Relaxed structures from a DFT study of a free-standing 0.93 nm diameter [001] nanowire of PdSi (Pnma); 28 atoms per repeat

They can include metastable forms, forms that only their symmetry keeps from distorting, and reference structures, such as a clean host or a free molecule. Many lattices were held, and may come from another functional.

A wire (14 Pd and 14 Si atoms), relaxed in PBEsol:
28
Lattice="6.1375 0 0 0 20.3 0 0 -10.15 17.5803" pbc="T F F"
Si 5.975 5.075 4.501
Pd 1.946 2.479 5.354
Pd 4.338 3.734 5.642
Pd 4.394 6.557 5.559
Pd 1.898 5.329 5.667
Si 0.373 3.586 6.533
Si 0.354 6.89 6.485
Si 2.814 7.648 6.846
Si 3.316 2.153 7.173
Si 3.471 5.108 7.436
Pd 1.179 2.089 8.264
Pd 1.07 8.247 8.308
Pd 4.918 6.794 8.404
Pd 4.976 3.484 8.452
Pd 1.196 5.122 8.457
Si 2.656 6.921 9.417
Si 2.682 3.41 9.476
Si 5.876 1.952 10.141
Si 5.713 8.519 10.082
Si 5.701 5.218 10.255
Pd 4.336 3.373 11.202
Pd 2.135 5.212 11.196
Pd 4.283 7.058 11.176
Pd 1.556 8.06 11.204
Pd 1.635 2.384 11.356
Si 0.286 4.004 12.434
Si 0.28 6.468 12.38
Si 4.175 5.227 12.727

A wire (14 Pd and 14 Si atoms), relaxed in PBEsol:
28
Lattice="6.1375 0 0 0 20.3 0 0 -10.15 17.5803" pbc="T F F"
Si 5.995 5.083 4.498
Pd 1.938 2.532 5.322
Pd 4.349 3.747 5.637
Pd 4.406 6.562 5.557
Pd 1.906 5.36 5.683
Si 0.377 3.607 6.541
Si 0.353 6.913 6.493
Si 2.811 7.638 6.84
Si 3.308 2.166 7.141
Si 3.485 5.112 7.442
Pd 1.185 2.087 8.247
Pd 1.085 8.254 8.321
Pd 4.934 6.796 8.411
Pd 4.976 3.47 8.45
Pd 1.205 5.11 8.467
Si 2.665 6.912 9.419
Si 2.688 3.393 9.478
Si 5.889 1.939 10.128
Si 5.726 8.517 10.094
Si 5.707 5.206 10.258
Pd 4.348 3.356 11.199
Pd 2.144 5.199 11.199
Pd 4.293 7.051 11.176
Pd 1.568 8.045 11.212
Pd 1.634 2.378 11.36
Si 0.293 3.995 12.447
Si 0.289 6.458 12.386
Si 4.185 5.216 12.718

A wire (14 Pd and 14 Si atoms), relaxed in r2SCAN:
28
Lattice="6.1375 0 0 0 20.3 0 0 -10.15 17.5803" pbc="T F F"
Si 6.028 5.07 4.506
Pd 1.933 2.543 5.278
Pd 4.446 6.59 5.534
Pd 4.388 3.736 5.656
Pd 1.924 5.397 5.701
Si 0.387 6.974 6.474
Si 0.421 3.601 6.568
Si 2.86 7.616 6.898
Si 3.257 2.209 7.146
Si 3.499 5.12 7.447
Pd 1.176 2.029 8.296
Pd 1.1 8.326 8.306
Pd 4.982 6.768 8.404
Pd 4.977 3.48 8.45
Pd 1.251 5.078 8.51
Si 2.667 6.962 9.443
Si 2.697 3.313 9.536
Si 5.741 1.719 10.029
Si 5.66 8.668 9.986
Si 5.712 5.191 10.297
Pd 4.405 3.24 11.218
Pd 2.16 5.195 11.219
Pd 4.342 7.156 11.157
Pd 1.435 8.074 11.189
Pd 1.425 2.341 11.316
Si 0.307 6.446 12.448
Si 0.309 4.032 12.522
Si 4.253 5.228 12.588
